Within r2SCAN ΔSCF, an O atom (bonded to 2 Al at 1.73 to 1.84 Å and 1 Mg at 1.93 Å; bonded to the added Mg; 3.8 Å into the amorphous Al2O3 from the electrode's outer plane) at Mg on Al's site (2.5 Å into the amorphous Al2O3 from the electrode's outer plane) in a stack of amorphous Al2O3 between Mo(110) electrodes with 6.2 more O per nm² (remark: atoms' shifts narrowly missed their lab check; one small model of the interface; the stack has a lower, rebuilt form) is found to have an O 1s binding energy shift with respect to the same atom without the defect of -0.92 eV.
An O atom (bonded to C and Hf, and to Si of the surface) of intact adsorbed Hf(OMe)4 on amorphous SiO2 with 4.1 OH groups/nm² (0.69 nm⁻² coverage) was studied in HSE06 ΔSCF on r2SCAN+rVV10 geometries (remark: not checked against measurements; one small patch, and a learned potential made the glass; the surface is metastable, as it has a lower form), where its binding-energy shift ΔE_b of the O 1s photoemission peak, with O attached to C and Hf in gaseous hafnium(IV) methoxide as the reference equals 1.17 eV.
An O atom (bonded to 2 Si at 1.60 to 1.68 Å with an angle of 146°; 3.0 Å from the defect's centre; 1.0 Å into the amorphous SiO2 from the Si/SiO2 interface at the channel's upper face) at a Si dangling bond (backed by three Si) (charge -1; 0.4 Å into the Si from the Si/SiO2 interface at the channel's upper face) in a stack of HfO2/SiO2 on Si(001) (model 2) was studied in PBEsol ΔSCF on HSE06 geometries (remark: atoms' shifts narrowly missed their lab check; one small model of the interface), where its O 1s core-level shift (CLS) referenced to the mean binding energy within the a-SiO2 on the channel's upper side in the absence of the defect equals -1.31 eV, its initial-state part of the O 1s shift (relative to the mean line inside the amorphous SiO2 on the channel's upper face without the defect) equals -0.56 eV and its final-state (screening) part of the O 1s shift (relative to the mean line inside the amorphous SiO2 on the channel's upper face without the defect) equals -0.75 eV.
An O atom (bonded to 1 H at 0.96 Å and 1 Si at 1.61 Å with an angle of 115°; 3.8 Å into the amorphous SiO2 from the interface) in a stack of SiO2 on Si(001) was studied in PBEsol ΔSCF on HSE06 geometries (remark: atoms' shifts narrowly missed their lab check; one small model of the interface), where its O 1s core-electron binding energy shift (ΔCEBE), with the a-SiO2 interior average set to zero equals -0.18 eV, its initial-state contribution to the O 1s core-level shift relative to the mean line inside the amorphous SiO2 equals -0.42 eV and its final-state contribution to the O 1s core-level shift relative to the mean line inside the amorphous SiO2 equals 0.24 eV.